Computed values

an adlayer of CHC on Al-terminated D023-ZrAl3(110), 1.47 nm² cell / rev-vdW-DF2 (remark: not checked against measurements; the surface itself rearranges) / mean reaction energy per adsorbate for forming the adlayer from CH4(g) and H2(g), at 5.4 nm⁻²: 2.94 eV / mean reaction energy per adsorbate for forming the adlayer from CH4(g) and H2(g), at 6.8 nm⁻²: 3.06 eV / mean reaction energy per adsorbate for forming the adlayer from CH4(g) and H2(g), at 8.2 nm⁻²: 3.21 eV / mean reaction energy per adsorbate for forming the adlayer from CH4(g) and H2(g), at 11.6 nm⁻²: 3.43 eV